Bi2CuCs5 in R-3m, (11-20) surface, 12.9 Å thin film by HSE06 hybrid DFT -> calculated band gap 0.6 eV
CoYGe in P4/nmm, neutral Co antisite on the Y site (Co_Y), 24-atom simulation cell, with respect to the elemental phases by r2SCAN+rVV10 -> energy of formation 2.6 eV
Sn2OFBr in Cmme, (110) surface, 5.1 Å film by DFT-LDA -> ionization energy 5.4 eV
rhombohedral lanthanum aluminate, substitutional Mo impurity at the Al site (Mo_Al), 1/8 substitution by r2SCAN meta-GGA (remark: doubtful) -> largest local magnetic moment (spin contribution) 1.726 Bohr magnetons
Al3Ga2P5 in I-4m2, neutral Ga antisite on the Al site (Ga_Al) (site 2 of 2), 50-atom simulation cell, with respect to the elemental phases by DFT (PBEsol) -> energy of formation 0.3 eV
SnTi2Mg in P4/mmm, neutral Ti antisite on the Sn site (Ti_Sn), 32-atom simulation cell, with respect to the elemental phases by r2SCAN meta-GGA -> energy of formation 1.8 eV
InAgAu in I4mm by DFT (PBEsol) -> electronic density of states near the Fermi level (within about 0.2 eV) 0.273 states/eV per atom
LaZn4 in Cmcm, (100) surface, 12.5 Å film by HISS -> calculated band gap 0.0 eV
Bi2In6Ni in P-62m, (10-10) surface, 13.8 Å thin film by r2SCAN+rVV10 -> surface energy σ 0.5 J/m2
PdRb2SSe in Cmc2_1, (100) surface, 7.4 Å thin film by DFT (PBEsol) -> ionization energy 2.8 eV
CuSrGe in I4_1md by vdW-DF3-opt1 -> electronic density of states near the Fermi level (within about 0.2 eV) 0.481 states/eV per atom
CuNiZr2 in P2_1/m, (010) surface, 6.2 Å thin film by PET-OMat-S (machine-learned potential) -> surface energy σ 1.8 J/m2